At the r2SCAN+rVV10 with independent particles and HSE06's gap, where absorption reaches 1 per μm level, Hf1 N1 O2 Y1 (R3m) (gap: HSE06, wavelength: 589, thickness: 500) (remark: by direct transitions alone, 0.53 eV above the indirect gap) shows a photon energy at which the absorption coefficient reaches 1 μm⁻¹ of 3.87 eV.
According to r2SCAN+rVV10 with independent particles and r2SCAN+rVV10's gap, where absorption reaches 1 per μm, TlYTe2 (R-3m) (gap: own, wavelength: 2000, thickness: 500) (remark: by direct transitions alone, 1.40 eV above the indirect gap) has a photon energy at which the absorption coefficient reaches 1 μm⁻¹ of 2.17 eV.
According to r2SCAN+rVV10 with independent particles and HSE06's gap, where absorption reaches 1 per μm, orthorhombic zinc germanium nitride (Pna2_1) has a photon energy at which the absorption coefficient reaches 1 μm⁻¹ of 3.35 eV.
At the r2SCAN+rVV10 with independent particles and r2SCAN+rVV10's gap, where absorption reaches 1 per μm level, CsGeI3 (Pmn21) (remark: by direct transitions alone, 0.11 eV above the indirect gap) shows a photon energy at which the absorption coefficient reaches 1 μm⁻¹ of 1.00 eV.
According to r2SCAN+rVV10 with independent particles and HSE06's gap, where absorption reaches 1 per μm, As2 Rb2 Sn1 (Ibam) (remark: by direct transitions alone, 0.38 eV above the indirect gap) has a photon energy at which the absorption coefficient reaches 1 μm⁻¹ of 1.96 eV.
According to r2SCAN+rVV10 with independent particles and HSE06's gap, where absorption reaches 1 per μm, As1 Ge1 Se1 (C2/m) (gap: HSE06, wavelength: 589, thickness: 500) has a photon energy at which the absorption coefficient reaches 1 μm⁻¹ of 1.91 eV.
According to r2SCAN+rVV10 with independent particles and HSE06's gap, where absorption reaches 1 per μm, Cu1 Ga1 Na2 P2 (Pmmn) (remark: by direct transitions alone, 0.11 eV above the indirect gap) has a photon energy at which the absorption coefficient reaches 1 μm⁻¹ of 0.94 eV.
At the an independent-particle absorption spectrum (r2SCAN, shifted to HSE06's gap) level, As2 Be1 Na4 (R-3m) (remark: by direct transitions alone, 0.83 eV above the indirect gap) shows a photon energy at which the absorption coefficient reaches 1 μm⁻¹ of 2.10 eV.
According to r2SCAN with independent particles and HSE06's gap, where absorption reaches 1 per μm, F23 Hg6 Na3 Sn4 (C2) (remark: by direct transitions alone, 0.17 eV above the indirect gap) has a photon energy at which the absorption coefficient reaches 1 μm⁻¹ of 3.34 eV.
At the r2SCAN+rVV10 with independent particles and HSE06's gap, where absorption reaches 1 per μm level, Ba1 S4 Ta2 (Pmm2) (remark: by direct transitions alone, 0.34 eV above the indirect gap) shows a photon energy at which the absorption coefficient reaches 1 μm⁻¹ of 1.29 eV.
At the r2SCAN with independent particles and optB86b-vdW's gap, where absorption reaches 1 per μm level, TeSe2 (C2) shows a photon energy at which the absorption coefficient reaches 1 μm⁻¹ of 0.43 eV.
According to r2SCAN with independent particles and HSE06's gap, where absorption reaches 1 per μm, barium tellurite (BaTeO3) (P2_1/m) has a photon energy at which the absorption coefficient reaches 1 μm⁻¹ of 3.91 eV.
According to an independent-particle absorption spectrum (r2SCAN, shifted to HSE06's gap), SiCl2 (Pnma) has a photon energy at which the absorption coefficient reaches 1 μm⁻¹ of 2.93 eV, an IPA optical dielectric constant of 3.37, an Abbe number (ν_d) of 8.0 and a calculated blueshift of the optical absorption onset from the electronic band gap of 0.00 eV.
At the r2SCAN+rVV10 with independent particles and HSE06's gap, where absorption reaches 1 per μm level, Li1 Se2 Y1 (Cm) (remark: by direct transitions alone, 1.35 eV above the indirect gap) shows a photon energy at which the absorption coefficient reaches 1 μm⁻¹ of 2.87 eV.
At the r2SCAN+rVV10 with independent particles and r2SCAN+rVV10's gap, where absorption reaches 1 per μm level, RbGeBr3 (R3m) shows a photon energy at which the absorption coefficient reaches 1 μm⁻¹ of 1.07 eV.
According to r2SCAN+rVV10 with independent particles and r2SCAN+rVV10's gap, where absorption reaches 1 per μm, As1 Na1 Sn1 (P6_3mc) (remark: by direct transitions alone, 0.75 eV above the indirect gap) has a photon energy at which the absorption coefficient reaches 1 μm⁻¹ of 1.48 eV.
According to r2SCAN+rVV10 with independent particles and r2SCAN+rVV10's gap, where absorption reaches 1 per μm, ordered In0.5Ga0.5S (R3m) has a photon energy at which the absorption coefficient reaches 1 μm⁻¹ of 1.68 eV.
According to r2SCAN with independent particles and HSE06's gap, where absorption reaches 1 per μm, O7 Ta2 Ti1 (Cm) (remark: by direct transitions alone, 0.16 eV above the indirect gap) has a photon energy at which the absorption coefficient reaches 1 μm⁻¹ of 4.14 eV.
According to an independent-particle absorption spectrum (r2SCAN+rVV10, shifted to HSE06's gap), Nb1 Rb1 S3 (Cmc2_1) has a photon energy at which the absorption coefficient reaches 1 μm⁻¹ of 1.79 eV, an IPA optical dielectric constant of 7.32, a polarization anisotropy of the absorption onset of 0.57 eV and a calculated blueshift of the optical absorption onset from the electronic band gap of 0.89 eV.
At the r2SCAN with independent particles and HSE06's gap, where absorption reaches 1 per μm level, Ba1 Cu1 S2 Sc1 Se1 (Cmcm) (remark: by direct transitions alone, 0.76 eV above the indirect gap) shows a photon energy at which the absorption coefficient reaches 1 μm⁻¹ of 2.37 eV.
According to r2SCAN+rVV10 with independent particles and HSE06's gap, where absorption reaches 1 per μm, GeS2 (Ibam) (remark: by direct transitions alone, 0.73 eV above the indirect gap) has a photon energy at which the absorption coefficient reaches 1 μm⁻¹ of 3.76 eV.
According to r2SCAN with independent particles and HSE06's gap, where absorption reaches 1 per μm, β-BaCu2S2 (gap: HSE06, wavelength: 589, thickness: 500) has a photon energy at which the absorption coefficient reaches 1 μm⁻¹ of 1.45 eV.
At the r2SCAN+rVV10 with independent particles and r2SCAN+rVV10's gap, where absorption reaches 1 per μm level, Cs1 Sc1 Te2 (P6_3/mmc) (gap: own, wavelength: 589, thickness: 500) (remark: by direct transitions alone, 0.58 eV above the indirect gap) shows a photon energy at which the absorption coefficient reaches 1 μm⁻¹ of 1.70 eV.
According to an independent-particle absorption spectrum (r2SCAN, shifted to HSE06's gap), KICl2 (R-3m) (remark: by direct transitions alone, 0.33 eV above the indirect gap) has a photon energy at which the absorption coefficient reaches 1 μm⁻¹ of 3.53 eV.
At the an independent-particle absorption spectrum (r2SCAN+rVV10, shifted to HSE06's gap) level, Rb2K2BeP2 (R-3m) (remark: by direct transitions alone, 0.78 eV above the indirect gap) shows a photon energy at which the absorption coefficient reaches 1 μm⁻¹ of 2.46 eV.
At the r2SCAN+rVV10 with independent particles and r2SCAN+rVV10's gap, where absorption reaches 1 per μm level, rubidium auride (RbAu) (Cmcm) shows a photon energy at which the absorption coefficient reaches 1 μm⁻¹ of 0.25 eV.
At the r2SCAN+rVV10 with independent particles and G0W0's gap, where absorption reaches 1 per μm level, Al1 O3 Sn1 (P-31m) shows a photon energy at which the absorption coefficient reaches 1 μm⁻¹ of 4.43 eV.
At the PBE+D3 with independent particles and HSE06's gap, where absorption reaches 1 per μm level, antimony selenoiodide (SbSeI) (Pnma) (gap: HSE06, wavelength: 589, thickness: 100) (remark: by direct transitions alone, 0.09 eV above the indirect gap) shows a photon energy at which the absorption coefficient reaches 1 μm⁻¹ of 2.02 eV.
According to r2SCAN+rVV10 with independent particles and HSE06's gap, where absorption reaches 1 per μm, ordered SiI0.5Cl0.5 (P3m1) has a photon energy at which the absorption coefficient reaches 1 μm⁻¹ of 1.77 eV.
At the r2SCAN+rVV10 with independent particles and HSE06's gap, where absorption reaches 1 per μm level, H2 O1 Rb2 (Cm) (gap: HSE06, wavelength: 589, thickness: 500) (remark: by direct transitions alone, 0.02 eV above the indirect gap) shows a photon energy at which the absorption coefficient reaches 1 μm⁻¹ of 4.80 eV.
At the r2SCAN+rVV10 with independent particles and HSE06's gap, where absorption reaches 1 per μm level, Rb6Zn2O5 (C2/m) (remark: by direct transitions alone, 0.14 eV above the indirect gap) shows a photon energy at which the absorption coefficient reaches 1 μm⁻¹ of 3.02 eV.
At the r2SCAN with independent particles and HSE06's gap, where absorption reaches 1 per μm level, Br1 Na3 S1 (Pm-3m) (gap: HSE06, wavelength: 589, thickness: 500) shows a photon energy at which the absorption coefficient reaches 1 μm⁻¹ of 3.61 eV.